[r²SCAN] Sr3Au9Ge2 (Pnnm): free-carrier plasma frequency = 3.23 eV, Fermi-surface rms average of vF = 4.80 ×10⁵ m/s, product of resistivity and mean free path = 24.7 ×10⁻¹⁶ Ω m², plasma frequency along the direction where it is lowest = 2.75 eV, maximum Drude plasma frequency = 3.97 eV, product of resistivity and electron mean free path along the most favourable axis = 17.3 ×10⁻¹⁶ Ω m²
[r²SCAN] MgMn4S8 (F-43m): average partial charge on magnesium by Bader partitioning = 1.67 e, average partial charge on manganese by Bader partitioning = 1.36 e, average partial charge on sulfur by Bader partitioning = -0.89 e
[r2SCAN+rVV10 shifted to the HSE06 gap] C3H6Cl4CuN2O (P21/c): index of refraction at 589 nm for light polarized 26° from the c-axis = 1.66, index of refraction for b-polarized light (589 nm) = 1.78, index of refraction at 34° to the a-axis for a wavelength of 589 nm = 1.84
[r²SCAN] La2PdZrS5 (Cmc21): PDOS(EF) of lanthanum 5d orbitals per eV per atom of La = 0.020, PDOS(EF) of lanthanum 4f orbitals per eV per atom of La = 0.014, PDOS(EF) of palladium 4d orbitals per eV per atom of Pd = 0.15, PDOS(EF) of zirconium 4d orbitals per eV per atom of Zr = 0.12, PDOS(EF) of sulfur 3p orbitals per eV per atom of S = 0.033
[r²SCAN] Tl2HfSi2O7 (P21/m): density-of-states mass of conduction electrons = 2.1 mₑ, electron effective density of states (Nc) at room temperature = 7.5e+19 per cm³, energy offset of the second conduction band from the first = 0.00 eV, hole eff. mass = 2.0 mₑ, m*_DOS,h = 5.4 mₑ, effective density of states for holes at room temperature = 3.2e+20 per cm³
[HSE] CaMgAgIn (F-43m): calculated electronic band gap = 0.0 eV
[r²SCAN] Zr2CO (C2/c): average Bader volume per Zr atom = 12.2 Å^3, average Bader volume per C atom = 14.1 Å^3, average Bader volume per O atom = 12.1 Å^3
[r2SCAN+U] Rb2U3NpO12 (C2/m): average Bader volume per Rb atom = 31.3 Å^3, average Bader volume per U atom = 14.9 Å^3, average Bader volume per Np atom = 15.7 Å^3, average Bader volume per O atom = 17.7 Å^3
[r2SCAN+SOC] RbZnBe3F9 (P-6c2): valence-band spin splitting Δv = 0.00 meV, conduction-band spin splitting = 0.00 meV
[HSE] iron aluminate (Imma): size of the largest magnetic moment inside any iron atomic sphere = 3.42 μ_B
[r2SCAN+U] BaCrWO6 (C2): n(O 2p) per atom summed over filled states = 4.9, occupied O 2p band center relative to the valence band maximum = -2.96 eV
[r2SCAN+U] Bi2NiGaO6 (R3): bulk modulus B = 127 GPa
[r2SCAN+rVV10 shifted to the HSE06 gap] BaHgSiS4 (Ama2): direct absorption edge (α = 1 μm⁻¹) = 3.54 eV, calculated energy difference ΔE (absorption onset minus band gap) = 0.35 eV, direct absorption edge (α = 10 μm⁻¹) = 3.69 eV, direct absorption coefficient at 589 nm = 0.00 per μm, theoretical maximum power conversion efficiency of a 0.5 μm thick solar cell from direct absorption = 1.1 %
[r²SCAN] BaCu2Sb2 (I4/mmm): unscreened Drude plasma energy = 3.72 eV, lowest principal unscreened plasma frequency = 1.68 eV, energy of the lowest plasmon mode = 12.47 eV, opaque-surface solar absorptance α_sol = 51 %, fraction of daylight transmitted by a 10-nm-thick film = 27 %, width of the hyperbolic region = 0.15 eV
[r2SCAN+rVV10] Ba2MnGaTe5 (Cmc21): average partial charge on barium by Bader partitioning = 1.39 e, average partial charge on manganese by Bader partitioning = 0.98 e, average partial charge on gallium by Bader partitioning = 0.68 e, average partial charge on tellurium by Bader partitioning = -0.89 e
[r²SCAN] CrNi2Pd9 (P4/mmm): mean atomic volume = 14 Å³ per atom